Calculated properties

amorphous HfO₂ surface at a coverage of 6.7 F atoms per nm², C atom (bonded to 3 H and C; 0.5 Å above the adsorbate-free surface's top heavy atom) of intact adsorbed AlEt3, areal coverage of 0.84 per square nanometer / HSE06 ΔSCF on r2SCAN+rVV10 geometries (remark: its lab check passed, but had no case like this; one small patch, and a learned potential made the glass; the surface is metastable, as it has a lower form) / EB(C 1s) (adsorbate-free surface E_vac = 0, calibrated to one experimental line) 289.40 eV
OH-terminated α-Al₂O₃(0001) with 15.3 bridging OH nm⁻², band of the bend of OH bonded to two Al (mixed with the bend of CH bonded to two C and Ru; the highest in wavenumber of 3 such; one mode per cell) at the reacting site after the step Ru(chd)(CO)3 → Ru(chd)(CO)2* + CO (chd = 1,3-cyclohexadiene), 1.4 nm² per periodic cell / rev-vdW-DF2 (remark: not checked against measurements; the product may have lower forms) / absolute IR intensity A per cell (E-field perpendicular to the surface) 1.3 km/mol
amorphous In-Ga-Zn oxide (In:Ga:Zn = 3:2:1), Ga atom (bonded to 4 O; to 5 O without the defect; 2.39 Å from the defect) at an O vacancy (charge 0; the missing O was bonded to 3 In and 1 Ga; nearest metals In at 1.9 Å, In at 2.1 Å, In at 2.4 Å, Ga at 2.4 Å and Ga at 3.7 Å) / r²SCAN (remark: such values missed their lab check; a learned potential made the glass; it may ionize in a larger cell) / ⁷¹Ga quadrupole coupling constant (C_Q) 20.7 MHz / η (EFG) 0.47
ZnF2(110) with one added ZnF2 unit, ligand transfer F* + Sn(acac)2 → acac* + SnF(acac), which hands acac to the added Zn atom (originally bonded to 5 F), 1.65 nm² cell / HSE06-D3(BJ)//r2SCAN+rVV10 (remark: not checked against measurements) / lowest bound-state energy found, referenced to the separated reactants -2.96 eV / energy of the separated products relative to the most strongly bound state found 1.79 eV
CoI(a) → Co(a) + I(a) dissociation step on the Co(0001) facet / harmonic transition-state theory on optB88-vdW//rev-vdW-DF2 (remark: the same calculation in rev-vdW-DF2 missed its lab check on barriers) / log10 k_fwd (s⁻¹) at 200 °C 11.5 / log10 k_fwd (s⁻¹) at 300 °C 11.6 / log10 k_fwd (s⁻¹) at 400 °C 11.7 / log10 of the reverse rate constant in s⁻¹ at 300 °C, per site at unit coverages 10.7
α-cristobalite SiO₂(101) with single silanols (one OH per surface Si) at 4.9 per nm², reaction O-V(NMe2)3* → O-V(NMe2)(NMeCH2)* + HNMe2 (hydrogen transfer between ligands; following O-H* + V(NMe2)4 → O-V(NMe2)3* + HNMe2; the grafted V is bonded to one O of the surface), in-plane supercell area 1.63 nm² / r2SCAN+rVV10 (remark: the reference surface isn't in its lowest form) / net charge of the reacting V atom from Bader analysis of the transition state 1.90 e / net charge of the reacting N atom from Bader analysis of the transition state -1.19 e / net charge of the reacting C atom from Bader analysis of the transition state 0.04 e / net charge of the reacting H atom from Bader analysis of the transition state 0.33 e
gas-phase proton-transfer reaction WO(NH₂)Cl₃ + NH₃ → WO(NH₂)₂Cl₂ + HCl / r2SCAN-D4 on a saddle from the learned potential OrbMol-v2 (remark: not checked against measurements; DFT didn't confirm this saddle) / singlet TS electronic energy with respect to the isolated reactants 5.6 kJ/mol
initially bare Cu(100), then modified (added Cl: 3.9 per nm²), recoil ejection of Cu from the surface, kick along the outward normal to the Cu atom, which has 8 Cu-Cu and 1 Cu-Cl bonds to the surface and lies 1.69 Å below the highest atom, 1.01 nm² cell at 0 K, one trajectory after a recoil of 5.417 eV / r2SCAN molecular dynamics / rise in potential energy 137.19 fs into the simulation 4.48 eV / rise in potential energy 181.85 fs into the simulation 4.60 eV
amorphous In-Ga-Zn-O (In:Ga:Zn = 1:4:1), metal with a share of the trapped electrons at an O vacancy holding one H (charge -1; with two electrons trapped on metals) / HSE06 ΔSCF on r2SCAN geometries (remark: not checked against measurements; a learned potential made the glass; some sites may ionize in a larger cell; some sites include a lasting rearrangement of the glass; most sites are probably less stable than at charge +1) / 1σ width of the Ga 2p core-level shift (CLS) distribution for the 31 sites where that species is Ga 0.31 eV / 1σ width of the In 3d core-level shift (CLS) distribution for the 11 sites where that species is In 0.45 eV / 1σ width of the Zn 2p core-level shift (CLS) distribution for the 4 sites where that species is Zn 0.40 eV
aniline adsorbed on GaN(10-10), with one OH on each top Ga and one H on each top N, molecularly adsorbed at 1.01 per nm² / r2SCAN+rVV10 (remark: not checked against measurements) / adsorption energy E_ads (negative = exothermic) -0.77 eV
fluorinated m-ZrO₂(1̄11) with 18.0 F/nm², reaction Zr* + F* + Htfac(g) → Zr(tfac)* + HF(g) (tfac = trifluoroacetylacetonate) at a top Zr atom (originally bonded to 6 F; already out on the surface, 6.4 Å from its lattice site), rebuilt surface, 1.33 nm² simulation cell / HSE06-D3(BJ)//r2SCAN+rVV10 (remark: not checked against measurements; the surface has many rebuilt forms, and lower ones may exist; the surface is metastable, as it has a lower form) / reaction energy of the ligand's uptake -1.00 eV
short-circuited Pt(111)/Hf₀.₅Zr₀.₅O₂(111)/Pt(111) capacitor with the film in the ferroelectric Pca2_1 phase, 6 cation planes thick, ordered alloy, fcc Pt strained to fit the film, abrupt single-domain model, polarization counted from cubic fluorite, with 1/2 H added for each outermost cation at its top interface, at the bottom electrode / RPBE on r2SCAN+rVV10 geometries (remark: the same calculation in r2SCAN+rVV10 missed its lab check; an electrode reconstructed; includes any change in the interface's bonding) / electron barrier with polarization pointing away from the electrode minus that with it pointing toward the electrode 0.05 eV
beta-Si₃N₄, Hf–Si defect pair (HfSi–SiN), charge 0, spin 1/2, on the N site with 3 Si at a mean 1.74 Å, about C1 symmetry, nucleus: Si with 3 N at 1.71 to 1.88 Å and 1 Si at 2.34 Å, 2.34 Å from the atom with the most spin / PBEsol on HSE06 geometries (remark: the isotropic part lacks core polarization) / isotropic HFCC of ²⁹Si -17.9 MHz / silicon-29 dipolar hyperfine coupling constant (A∥ − A_iso)/2 -7.19 MHz
the gas-phase dissociation W(CO)5(SMe2)⁺ → W(CO)4(SMe2) + CO⁺ / ωB97M-V//ωB97X-D3(BJ) (remark: not checked against measurements; far from the other functionals) / ΔE_diss(0 K) 8.78 eV
amorphous In-Ga oxide (In:Ga = 3:1), O atom (bonded to 3 In at 2.02 to 2.10 Å), defect-free, quenched sample 6 / HSE06 on r2SCAN geometries (remark: such values missed their lab check; a learned potential made the glass) / ¹⁷O quadrupole coupling constant (C_Q) 6.92 MHz
otherwise clean GaP(110), reaction Cl* + H* → HCl(g) (recombinative desorption) at two bonded surface atoms (Ga-Cl and P-H), A_cell = 1.25 nm² / RPBE//r2SCAN+rVV10 (remark: r2SCAN+rVV10 missed its lab check on barriers) / activation energy 1.36 eV / reverse activation barrier Ea,r with respect to the adsorbed products 0.33 eV / overall energy barrier including desorption (largest rise from any state to a subsequent one) 1.36 eV
amorphous In-Ga-Zn-O (In:Ga:Zn = 2:1:1), O atom (neighbours In at 2.04 Å (which has 4 O), In at 2.12 Å (5 O), In at 2.21 Å (6 O), In at 2.35 Å (6 O)), quenched sample no. 6, free of defects, convolved with a 1 eV broadening function, energies calibrated on the observed peak of ZnO / r2SCAN with a full core hole (remark: such values missed their lab check; a learned potential made the glass) / O K-edge absorption onset at a cross section of 0.25 Mb 531.49 eV / O K-edge absorption centroid position in the 528–548 eV window 538.33 eV / O K-edge NEXAFS peak position (1st of 2) 533.8 eV / energy position of oxygen K-edge XANES peak 2 of 2 537.7 eV
amorphous In-Ga-Zn-O (In:Ga:Zn = 2:3:1), O atom (neighbours Ga at 1.90 Å (which has 5 O), Ga at 1.98 Å (4 O), In at 2.11 Å (5 O), Zn at 2.20 Å (5 O); 2.47 Å from the defect) at an O vacancy (charge 0; the missing O was bonded to 2 In and 2 Ga; nearest metals Ga at 1.6 Å, In at 1.8 Å, In at 2.5 Å, Ga at 2.8 Å and Zn at 2.9 Å), spectral broadening 1 eV, measured ZnO peak used as the energy calibration standard / r2SCAN with half a core hole (remark: such values missed their lab check; a learned potential made the glass) / O K-edge absorption onset at a cross section of 0.25 Mb 531.73 eV / O K-edge absorption centroid position in the 528–548 eV window 538.81 eV / O K-edge NEXAFS peak position (1st of 4) 535.3 eV / energy position of oxygen K-edge XANES peak 2 of 4 536.9 eV / photon energy at the 3rd of 4 O K-edge absorption maxima 539.3 eV / energy position of peak 4 of 4 in the O K-edge X-ray absorption near-edge structure 545.1 eV
h-BN-like AlN with 8.33% Fe substitution on the cation sublattice, layers constrained to be planar, zero pressure, one Al₄₄Fe₄N₄₈ SQS / DFT-LDA (remark: not checked against measurements; a structure wasn't relaxed in its final electronic state) / relative energy with respect to the wurtzite phase 138.8 meV per formula unit
amorphous In-Ga-Zn-O (In:Ga:Zn = 2:1:3), Zn atom (bonded to 4 O; 3.62 Å from the defect) at an O vacancy holding one H (charge -1; as H on metal; the missing O was bonded to 2 In and 2 Zn; nearest metals Zn at 1.8 Å, Zn at 1.9 Å, In at 2.4 Å, In at 3.1 Å and Zn at 3.5 Å) / r²SCAN (remark: not checked against measurements; a learned potential made the glass; the structure isn't a minimum in HSE06; it may ionize in a larger cell; metals trap two of the electrons, and in HSE06 such forms are almost never as stable as charge +1; without the cell's charged background, about 0.2 eV higher per unit of positive charge; with the core hole its sign may differ) / initial-state Zn 1s core-level shift (CLS) from the mean Zn binding energy in the defect-free film -0.22 eV / initial-state chemical shift of the Zn 1s XPS binding energy from the same atom's defect-free value 0.15 eV
rutile GeO₂, N–N defect pair (NO–NO), charge 0, spin 1, about C2h symmetry, nucleus: O with 3 Ge at 1.88 to 1.90 Å, 2.69 Å from the atom with the most spin, mean of 4 alike / HSE / isotropic hyperfine interaction with the oxygen-17 nucleus -0.84 MHz / ¹⁷O anisotropic HFCC A_aniso (A∥ = A_iso + 2A_aniso) -1.17 MHz / quadrupolar coupling constant χ of oxygen-17 7.83 MHz / quadrupole asymmetry parameter 0.10 / atomic spin population (Voronoi partitioning) 0.011 electrons / spin-up minus spin-down p occupation in the atom's PAW sphere 0.009 electrons
TiC [Fm3̄m], Sn diffusion via vacancies, occupying the C lattice site, associated with a missing C atom / PBEsol on r2SCAN geometries (remark: the same calculation in r2SCAN missed its lab check) / activation energy of diffusion at a fixed vacancy concentration 2.74 eV
a-InZnO (In:Zn = 1:2), In atom (bonded to 6 O at 2.07 to 2.47 Å), pristine structure from quench run 3 / r²SCAN (remark: such values missed their lab check, which had only other elements; a learned potential made the glass) / C_Q (e²qQ/h) of ¹¹⁵In 345 MHz / η (EFG) 0.54
O interstitial in amorphous Ga₂O₃, where, in charge state 0, a peroxide bond joins an O with 1.95 and 1.97 Å bonds to Ga and an O with 1.91 and 2.03 Å bonds to Ga, EF at the conduction band bottom, referenced to half the energy of O₂ / DD-PBE0 (remark: a learned potential made the glass; not checked against measurements, and a related check on crystals missed; one site in one model; includes a lasting rearrangement of the glass) / E^f (q = -2) -3.44 eV
ZrSiO₄ [I4₁/amd], P–H defect pair (P_{Si}–Hᵢ), charge -1, spin 1/2, about C1 symmetry, nucleus: P with 1 H at 1.38 Å and 4 O at 1.58 to 1.71 Å, part of the defect, 3.83 Å from the atom with the most spin / PBEsol on HSE06 geometries (remark: this charge is never the stable one; the isotropic part lacks core polarization; in a test radical the isotropic part was over 25% off the all-electron value) / isotropic component of the phosphorus-31 hyperfine tensor 14.0 MHz / axial hyperfine parameter b of phosphorus-31 (with A∥ = a + 2b) 4.15 MHz
a-InGaZnO₄ (6.9 OH/nm²), band of the bend of OH bonded to Ga and In (the 4th highest in wavenumber of 4 such; one mode per cell) at the reacting site before the step O-H* + WF6 → O-WF5* + HF, 1.2 nm² per periodic cell / rev-vdW-DF2 (remark: such values missed their lab check in r2SCAN+rVV10; one small patch, and a learned potential made the glass; less sure, as it couples to atoms that were held) / harmonic normal-mode frequency 393 cm⁻¹
Si–Ge bond cleavage in SiH₂(GeH₃)-GeH₃ (a cluster model of SiGe) by HF₂⁻ in aqueous solution, with 1 more explicit water and 1 M etchant, adduct-forming associative path / PBE0-D3(BJ)/SMD//B3LYP-D4 (remark: this method missed its lab check; a lower path may exist; with so few waters the barrier may be far off; ωB97M-V's barriers for Ge and SiGe are far above those from measured etch rates) / ΔG‡(25 °C, largest rise from reactants or any earlier minimum) 101.7 kJ/mol / log10 of the Eyring rate constant per bond (s⁻¹) at 25 °C and 1 M etchant -5.0
otherwise H-terminated Ge(110), reaction I* + H* → HI(g) (recombinative desorption) at two bonded surface atoms (Ge-I and Sn-H), in-plane supercell area 1.36 nm² / r2SCAN+rVV10 (remark: not checked against measurements) / E_rxn to fully separated products 1.93 eV / ΔEr to the adsorbed product state, prior to desorption 1.53 eV / energy of desorption of the gaseous product 0.40 eV
H/Si₀.₅Ge₀.₅(100)-(2×1) with two H per dimer, one on each atom, surface Si atom (bonded to 3 Ge, and to Ti of the adsorbate; 0.1 Å above the adsorbate-free surface's top heavy atom) beside the adsorbed product of the step Si-H* + Ti(OiPr)4 → Si-Ti(OiPr)3* + iPrOH, areal coverage of 0.82 per square nanometer / r2SCAN on r2SCAN+rVV10 geometries (remark: one random arrangement of the alloy; the product may have lower forms) / ground-state QTAIM charge of Si 0.07 e / Bader charge of Si with the core hole (hole charge included) -0.71 e
added K atom in a-TaB₂, atom relaxed after insertion at the largest voids, unweighted mean over sites / r²SCAN (remark: not checked against measurements; a learned potential made the glass) / solution energy with bulk potassium as the reference state 5.22 eV
gaseous CoBr(CO), name: bromo(carbonyl)cobalt / G0W0@ωB97X-D3(BJ)//ωB97X-D3(BJ) (remark: not checked against measurements) / binding energy of occupied level 13 counted down from the HOMO, degenerate levels counted once 17.2 eV / binding energy of occupied level 14 counted down from the HOMO, degenerate levels counted once 20.3 eV / binding energy of occupied level 15 counted down from the HOMO, degenerate levels counted once 22.6 eV / binding energy of occupied level 16 counted down from the HOMO, degenerate levels counted once 36.2 eV
a-InZnO (In:Zn = 5:1), In atom (neighbours O at 2.12, 2.13, 2.14, 2.15, 2.18 and 2.29 Å; nearest metal Zn at 3.09 Å), pristine structure from quench run 4 / HSE06 ΔSCF on r2SCAN geometries (remark: not checked against measurements; a learned potential made the glass) / In 3d XPS binding energy shift vs. the mean over In atoms in the defect-free film -0.43 eV